According to r2SCAN+rVV10, an O atom (in C9H24HfN3O3; bonded to 2 O, and to Hf of the surface) of the adsorbed product of the step O-Hf(NEtMe)3* + O3 → O-Hf(NEtMe)2(NMeCHMe-OOOH)* (earlier: Hf(NEtMe)4 binds at O-H and loses NEtMe as HNEtMe) on hydroxylated (-111) face of monoclinic-phase HfO2 bearing 2.3 terminal and 2.3 bridging OH groups per square nanometer (0.76 nm⁻² coverage) (remark: the product may have lower forms) has a shortest bond length O-O of 1.41 Å, a longest bond length O-O of 1.48 Å, a bond length O-Hf (to the surface) of 2.40 Å and a height above the adsorbate-free surface's top heavy atom of 0.7 Å.